Computed values

Compound  System  Functional  Remark  Result
O vacancy complexed with added fluorine near the interface of a Si₄O₅N₂ film with its Si(001) substrate  at a depth of 0.6 Å in amorphous Si₄O₅N₂ from interface 1  DFT (r2SCAN)  one site in one model; not checked against measurements  passivation reaction energy (negative if exothermic) exchanging atoms with F2 molecules (Fermi level at mid-gap of Si) -5.09 eV; passivation reaction energy (negative if exothermic) from HF, releasing 1/2 H2 (Fermi level at mid-gap of Si) -2.27 eV
oxygen-vacancy–fluorine complex near the interface of an amorphous ZrO₂ film on amorphous Al₂O₃  at a depth of 5.2 Å in amorphous Al₂O₃ from interface 1  DFT (r2SCAN)  one site in one model; a nearby site is lower; a lower state of another sort isn't counted; not checked against measurements  passivation reaction energy (negative if exothermic) exchanging atoms with F2 molecules (Fermi level at mid-gap of amorphous ZrO2) -6.37 eV; passivation reaction energy (negative if exothermic) from HF, releasing 1/2 H2 (Fermi level at mid-gap of amorphous ZrO2) -3.56 eV
C dangling bond with three Si neighbors and an added F atom near the polar 4H-SiC/SiO₂ interface in model 3  0.9 Å inside 4H-SiC from interface 2, SiO₂/4H-SiC on the (000-1) C face  HISS  one site in one model; the site was built around H, so may be tight; a lower structure may be missing; not checked against measurements  passivation reaction energy (negative if exothermic) exchanging atoms with F2 molecules (Fermi level at mid-gap of 4H-SiC) -2.91 eV; passivation reaction energy (negative if exothermic) from HF, releasing 1/2 H2 (Fermi level at mid-gap of 4H-SiC) 0.13 eV
an O vacancy with added F near the interface of Al2O3 on GaN(0001)  4.8 Å into the amorphous Al2O3 from interface 1, the Ga face, (0001), of GaN against Al2O3  HISS  one site in one model; a lower state of another sort isn't counted; a lower structure may be missing; not checked against measurements  passivation reaction energy (negative if exothermic) exchanging atoms with F2 molecules (Fermi level at mid-gap of GaN) -5.93 eV; passivation reaction energy (negative if exothermic) from HF, releasing 1/2 H2 (Fermi level at mid-gap of GaN) -2.89 eV
V_O–2F complex near the HfO₂/GaN(0001) interface  HfO₂/GaN interface #1 (Ga-polar, (0001)), 0.8 Å on the amorphous HfO₂ side  hybrid DFT (HSE06)  one site in one model; includes a wider rearrangement of the stack; a lower structure may be missing; not checked against measurements  passivation reaction energy (negative if exothermic) exchanging atoms with F2 molecules (Fermi level at mid-gap of GaN) -8.15 eV; passivation reaction energy (negative if exothermic) from 2 HF, releasing H2 (Fermi level at mid-gap of GaN) -2.34 eV
N vacancy plus F close to the interface between Si₃N₄ and a polar face of GaN  interface 2 (Si₃N₄ on N-polar GaN(000-1)), 6.0 Å into the GaN  DFT (r2SCAN)  one site in one model; not checked against measurements  passivation reaction energy (negative if exothermic) exchanging atoms with F2 molecules (Fermi level at mid-gap of GaN) -4.18 eV; passivation reaction energy (negative if exothermic) from HF, releasing 1/2 H2 (Fermi level at mid-gap of GaN) -1.36 eV
interfacial N dangling bond backed by three Ga, with F added, in Al₂SiO₅/GaN(0001)  interface 2 (Al₂SiO₅ on N-polar GaN(000-1)), 1.2 Å into the GaN  DFT (r2SCAN)  one site in one model; the site was built around H, so may be tight; a lower structure may be missing; the passivant doesn't stay bonded at the defect; the defect moves or rebonds away from this site; its depth differs with its charge; not checked against measurements  passivation reaction energy (negative if exothermic) exchanging atoms with F2 molecules (Fermi level at mid-gap of GaN) -2.92 eV; passivation reaction energy (negative if exothermic) from HF, releasing 1/2 H2 (Fermi level at mid-gap of GaN) -0.10 eV